First-principles data

Crystal	Symmetry	Case	Method	Remark	Result
OH⁻ attack on a Ga(OH)2(H2O)-PH2 cluster representing GaP with Ga–P bond rupture in aqueous medium	-	1 M etchant, +6 explicit H2O, hydrolytic cleavage	LC-ωPBE-D3(BJ)/SMD//B3LYP-D4	this method missed its lab check; the change with temperature is unreliable; the metal has fewer neighbors than in many solids, so may react far more easily than its film; the metal may hold too few waters; ωB97M-V's barriers on metals are below measured ones	log10 of the Eyring rate per bond in s⁻¹ (80 °C, 1 mol/L of etchant) 0.5
amorphous oxide with a metal composition of In:Ga:Zn = 2:1:3	-	O atom (bonded to 1 In and 2 Zn; to 2 In and 2 Zn without the defect; 3.47 Å from the defect) at interstitial H (charge +1; as a hydroxyl; nearest metals Zn at 2.3 Å, Zn at 2.4 Å, Ga at 2.5 Å, In at 2.9 Å and In at 2.9 Å)	DFT-r2SCAN	not checked against measurements; a learned potential made the glass; without the cell's charged background, about 0.2 eV higher per unit of positive charge; with the core hole its sign may differ	initial-state O 1s binding-energy shift (relative to its element's mean in the defect-free film) -0.14 eV; initial-state O 1s binding-energy shift (relative to the same atom without the defect) -0.08 eV
hydroxylated (0001) surface of wurtzite ZnO with 5.6 bridging OH groups per nm²	-	surface Zn atom (bonded to 3 O, and to N of the adsorbate; 1.2 Å below the adsorbate-free surface's top heavy atom) beside the adsorbed product of the step O-H* + Sn(NMe2)4 → O-Sn(NMe2)3* + HNMe2, adsorption density 0.92 nm⁻²	r2SCAN on r2SCAN+rVV10 geometries	the slab has an unscreened polarization field; the product may have lower forms	Bader charge of Zn (ground state) 1.25 e; Bader charge of Zn (with the core hole, counting its charge) 1.81 e
CH3NC* → CH2NC* + H* on Cu(111)	-	-	rev-vdW-DF2	-	C-H distance in the transition state (breaking bond) 1.96 Å; magnitude of the transition state's imaginary frequency (rigid slab) 565 cm-1; net Bader charge on the adsorbate in the transition state -0.53 e; zero-point correction to the forward barrier -0.21 eV
bare cubic TaN(100), distorted	-	C atom (bonded to 3 H and Si, and to Ta of the surface; one of 2 alike) of intact adsorbed SiMe3(NHSiMe3), coverage 0.65 per nm²	r2SCAN on r2SCAN+rVV10 geometries	the thin slab distorts; the surface is metastable, as it has a lower form; at best metastable, as a reacted form is lower	Bader charge of C (ground state) -0.76 e; range of the initial-state C 1s shifts over the like atoms (highest less lowest) 0.15 eV
amorphous Al2O3 with 7.2 OH/nm²	-	reaction O-H* + AlMe2(OiPr) → O-AlMe(OiPr)* + CH4 (AlMe2(OiPr) = isopropoxodimethylaluminium) at a full inhibitor layer of acetylacetone (enol) (bound by Hacac + OH* → C5H7O2* + H2O; 3.6 per nm²), less one molecule per cell,, supercell area of 1.11 nm²	HSE06-D3(BJ)//r2SCAN+rVV10	not checked against measurements; one patch of a glass that a learned potential made; the slab has a lower form	transition-state energy (relative to the separated reactants) -0.31 eV; activation barrier (from the adsorbed state) 1.03 eV; shift of the transition-state energy by the inhibitor (inhibited less uninhibited surface, each at its best site) 1.57 eV; reaction energy (from the separated reactants to the adsorbed products) -1.43 eV; reaction energy (from the separated reactants to the separated products) -1.45 eV
solid Ti(C7H13BN)Cl3	-	molecular crystal, space group P21, 2 formula units per primitive cell	r2SCAN-D4//rev-vdW-DF2	the same calculation in rev-vdW-DF2 missed its lab check on differences between like compounds; melting and decomposition are ignored; this method overstates metal-organics' vapor pressures, on average over tenfold	log10 of the vapor pressure in Pa (25 °C) 1.1; log10 of the vapor pressure in Pa (50 °C) 2.3; log10 of the vapor pressure in Pa (100 °C) 4.1; log10 of the vapor pressure in Pa (150 °C) 5.5; sublimation temperature at a vapor pressure of 1 Torr 320 K
OSG network (SiCOH) of composition Si27C18O45H54 with 1.5 silicon atoms per CH3 group	-	reaction Si-CH3 + H2 → Si-H + CH4 of one molecule with one Si-CH3 bond, single typical site: bond length 1.83 Å, Si under attack with 3 O and 1 C neighbors, departing C with 3 H and 1 Si neighbors and angles to the bond of 109°, 110° and 113°	r2SCAN on r2SCAN+rVV10 geometries	the same calculation in r2SCAN+rVV10 missed its lab check on reaction energies; the glass is a bond-switching model	reaction energy (from the free gas and the empty glass, with the by-product removed to the gas, negative if favourable) -0.16 eV
bare (100)-oriented silicon surface with asymmetric dimers in a primitive (2×2) pattern	-	C atom (bonded to 3 C and N) of intact adsorbed tBuNH2, adsorption density 0.85 nm⁻²	PBEsol ΔSCF on r2SCAN+rVV10 geometries	not checked against measurements	core-level C 1s binding-energy shift (relative to C bonded to N and 3 C in gaseous tBuNH2) 0.41 eV
low-density amorphous structure of InGaZnO4 at 5.53 grams per cubic centimetre	-	O atom (bonded to 1 In, 1 Ga and 1 Zn at 1.91 to 2.13 Å), defect-free, melt-quenched sample 2	DFT-r2SCAN	such values missed their lab check; a learned potential made the glass	quadrupole coupling C_Q of ¹⁷O 5.35 MHz; field-gradient asymmetry η 0.45
gas-phase reaction e + SiH3(NCO) → SiH2(NCO) + H⁺ + 2e	-	-	CCSD(T)//ωB97X-D3(BJ)	not checked against measurements	thermochemical threshold energy at 0 K 17.53 eV
MgAl2O4 spinel	Fd-3m	As on Al's site	r2SCAN with HSE06 band edges	such peaks were too low in GaN	emission peak if radiative (hole capture at charge +1) 1.93 eV
amorphous SiO2 with 4.1 OH/nm²	-	reaction Mo(CO)6 → Mo(CO)5* + CO at a full inhibitor layer of benzotriazole (bound by benzotriazole + OH* → C6H4N3* + H2O; 2.1 per nm²), less one molecule per cell,, supercell area of 1.45 nm²	r2SCAN+rVV10	one patch of a glass that a learned potential made; the reference layer relaxed to a lower form; the slab has a lower form	Bader charge of the reacting O atom at the transition state -1.51 e; Bader charge of the reacting Mo atom at the transition state 1.46 e; Bader charge of the reacting C atom at the transition state 1.14 e
zincblende CdS	#216	titanium in an interstitial position	r2SCAN with HSE06 band edges	a lower state may be missing; less sure for a partly filled d or f shell; an unsure finite-size correction	transition level above valence band (+4/+3) 0.56 eV; transition level below conduction band (+4/+3) 1.54 eV; transition level above valence band (+3/+2) 1.17 eV; transition level below conduction band (+3/+2) 0.94 eV
the gas-phase reaction (CH3)2NNH2 → CH3NNH2 + CH3	-	-	a collision-limit estimate on ωB97M(2)//PBE0-D3(BJ) with Lindemann falloff	not checked against measurements	log10 of an upper bound on the rate constant in s⁻¹ (300 °C, in 100 Pa of N2) -6.0
amorphous GeO2	-	reaction Ge-O + HF → Ge-F + H-O of one molecule with one Ge-O bond, at one 1.76 Å bond picked as typical, with the attacked Ge bonded to O at 1.75, O at 1.76, O at 1.77 and O at 1.77 Å, and the leaving O to 2 Ge at an angle of 126° to the bond	transition-state theory on r2SCAN+rVV10	not checked against measurements; a learned potential made the glass; may be several orders of magnitude too high; the attacked bond doesn't fully break; no tunnelling or back reaction	log10 of the rate constant in s⁻¹ (once the molecule is beside the bond, 25 °C) -3.5; log10 of the rate per bond in s⁻¹ (in equilibrium with the gas at 1 bar, 25 °C) -3.5